Simulation summary

| Compound | Symmetry | System | Method | Result |
|---|---|---|---|---|
| Ba₂HFI₂ | P4̄m2 | [110] axis strained uniaxially by +0.8% | GLLB-SC | theoretical bandgap 6.34 eV |
| Au₃Ag | Pmm2 | - | r2SCAN | density of states N(E) averaged over approximately EF ± 0.4 eV 0.256 states/eV per atom |